Calculated properties

NiTe2 [R-3m]
functional: PBEsol+DMFT
largest paramagnetic-state d-shell local moment at long times: 0.086 μB
max. d-shell μ_inst: 1.013 μB
m*/m_band: 1.146

Ir2Ru4Nb3Hf3 [P4/mmm], on the lattice of Hf3Zr3Ru4Ir2
functional: PBEsol+DMFT
largest paramagnetic-state d-shell local moment at long times: 0.214 μB
max. d-shell μ_inst: 1.738 μB
m*/m_band: 1.172

CoLa [P6_3/mmc], +0.5% biaxial strain in the (0001) plane
functional: PBEsol+DMFT
largest paramagnetic-state d-shell local moment at long times: 0.448 μB
max. d-shell μ_inst: 1.476 μB
m*/m_band: 1.786

CoRb3H6 [Fm-3m]
functional: PBEsol+DMFT
largest paramagnetic-state d-shell local moment at long times: 0.000 μB
max. d-shell μ_inst: 1.185 μB

SrMoO3 [Imma]
functional: PBEsol+DMFT
largest paramagnetic-state d-shell local moment at long times: 0.487 μB
max. d-shell μ_inst: 1.766 μB
m*/m_band: 1.508

PtSn2VS8 [P2/m], -2.4% uniaxial strain along [100]
functional: PBEsol+DMFT
largest paramagnetic-state d-shell local moment at long times: 0.984 μB
max. d-shell μ_inst: 1.923 μB
m*/m_band: 1.994

MgLa2Co2 [Cmmm], +2.4% uniaxial strain along [001]
functional: PBEsol+DMFT
largest paramagnetic-state d-shell local moment at long times: 0.389 μB
max. d-shell μ_inst: 1.484 μB
m*/m_band: 1.455

CrNiPd6 [P4/mmm]
functional: PBEsol+DMFT
remark: not the ground state
largest paramagnetic-state d-shell local moment at long times: 4.136 μB
max. d-shell μ_inst: 4.255 μB

PdSe2 [Pa-3]
functional: PBEsol+DMFT
largest paramagnetic-state d-shell local moment at long times: 0.088 μB
max. d-shell μ_inst: 0.893 μB
m*/m_band: 1.104

Ga3Ti [Pm-3m]
functional: PBEsol+DMFT
largest paramagnetic-state d-shell local moment at long times: 0.130 μB
max. d-shell μ_inst: 1.639 μB
m*/m_band: 1.109

AlCu6Ti5 [Immm], +0.8% biaxial strain in the (010) plane
functional: PBEsol+DMFT
largest paramagnetic-state d-shell local moment at long times: 0.744 μB
max. d-shell μ_inst: 1.764 μB
m*/m_band: 1.527

Cu7Mn [I4/mmm]
functional: PBEsol+DMFT
largest paramagnetic-state d-shell local moment at long times: 3.513 μB
max. d-shell μ_inst: 3.641 μB

Cu3Mn2Ge [P6_3/mmc]
functional: PBEsol+DMFT
remark: not the ground state
largest paramagnetic-state d-shell local moment at long times: 3.697 μB
max. d-shell μ_inst: 3.806 μB

Cu2Ag2Co3 [Cm], at 10 GPa
functional: PBEsol+DMFT
largest paramagnetic-state d-shell local moment at long times: 1.078 μB
max. d-shell μ_inst: 1.649 μB
m*/m_band: 2.868

CrSCl [P3m1], at 4 GPa
functional: PBEsol+DMFT
largest paramagnetic-state d-shell local moment at long times: 3.073 μB
max. d-shell μ_inst: 3.289 μB

MnTeS2 [R-3m], +2% biaxial strain in the (0001) plane, other dimensions held
functional: PBEsol+DMFT
largest paramagnetic-state d-shell local moment at long times: 2.771 μB
max. d-shell μ_inst: 3.105 μB

VNiSc2O6 [R3]
functional: PBEsol+DMFT
largest paramagnetic-state d-shell local moment at long times: 1.847 μB
max. d-shell μ_inst: 1.898 μB

Ti3B2O [Immm]
functional: PBEsol+DMFT
largest paramagnetic-state d-shell local moment at long times: 0.039 μB
max. d-shell μ_inst: 1.511 μB
m*/m_band: 1.098

BaCuO2 [Cmmm], +1.6% uniaxial strain along [010], other dimensions held
functional: PBEsol+DMFT
largest paramagnetic-state d-shell local moment at long times: 0.796 μB
max. d-shell μ_inst: 0.922 μB

Mn8CrVHf6 [I4/mmm]
functional: PBEsol+DMFT
largest paramagnetic-state d-shell local moment at long times: 0.453 μB
max. d-shell μ_inst: 2.088 μB
m*/m_band: 1.447

MnGeN2 [P6_3/mmc]
functional: PBEsol+DMFT
largest paramagnetic-state d-shell local moment at long times: 2.821 μB
max. d-shell μ_inst: 3.097 μB

Ni7Hf [P-6m2]
functional: PBEsol+DMFT
largest paramagnetic-state d-shell local moment at long times: 0.285 μB
max. d-shell μ_inst: 1.049 μB
m*/m_band: 1.826

Ir4MnNd2As3 [P-4m2]
functional: PBEsol+DMFT
largest paramagnetic-state d-shell local moment at long times: 2.974 μB
max. d-shell μ_inst: 3.261 μB

Cu5CrP [P4/mmm]
functional: PBEsol+DMFT
remark: not the ground state
largest paramagnetic-state d-shell local moment at long times: 4.277 μB
max. d-shell μ_inst: 4.363 μB